Formula	Space group	System	Functional	Calculated bandgap energy [eV]
Cs2PtF4Cl2	I4/mmm	(100) surface, 13.9 Å film	HSE12	4.2
tetragonal AlPtRuTi	P4mm	(110) face, thickness t = 11.1 Å	r2SCAN meta-GGA	0.0
monoclinic Bi₂Mg	C2/m	-	vdW-DF3-opt2	0.0
monoclinic Mo₂SeTe₃	Pm	-	SG4	0.0
tetragonal BaInP	P4/nmm	(100) face, thickness t = 11.3 Å	HSEsol+SOC	0.0
AlP3	R-3m	-	HSE06 hybrid DFT	0.0
orthorhombic Al₃CuRu₂	Pmma	(001) face, thickness t = 12.6 Å	r2SCAN meta-GGA	0.0
orthorhombic B₄Fe₃	Immm	(010) face, thickness t = 4.4 Å	PBEsol+DMFT	0.0
trigonal Ba₃SeTe₂	P3̄m1	-	GW (G₀W₀@r²SCAN)	2.9
tetragonal MgRh₂Zn₂	P4/mbm	-	DFT-LDA	0.0
orthorhombic HfPV₂	Cmcm	-	DFT (PBEsol)	0.0
rhombohedral HfS₆SnTi	R3	-	N12-SX	1.1
tetragonal Au₄NiZn₃	P4/mmm	(110) face, thickness t = 11.1 Å	DFT (PBEsol)	0.0
La2Ir2Al2Ga	C2/m	-	HISS+SOC	0.0
tetragonal NiRuScSi₂	I4̄m2	-	r2SCAN meta-GGA	0.0
NiAg2Al5	R3m	(11-20) surface, 7.1 Å film	HSE12	0.0
triclinic Ba₄Ge₃O₁₂Sn	P1	-	r²SCANh	4.4
MgRh2	P63/mmc	(10-10) surface, 8.8 Å film	HSE12	0.0
orthorhombic F₆Hg₂TlW	Immm	(010) face, thickness t = 7.8 Å	HSE06 hybrid DFT	0.0
monoclinic Ag₄AuPd	C2/m	(100) face, thickness t = 4.3 Å	HSE06 hybrid DFT	0.0
MgY2Cu2	P4/mbm	(100) surface, 3.8 Å film	HISS+SOC	0.0
D019 Ir₃W	-	(101̄1) face, thickness t = 16.1 Å	HSE06 hybrid DFT	0.0
rhombohedral Au₆GeSr	R3̄m	(112̄0) face, thickness t = 17.1 Å	DFT-LDA	0.0
Ge₆Ir₄La	-	(001)-oriented film, ~9 Å thick, indexed on the ordered crystal's axes, outermost Ge replaced by Si	SG4	0.0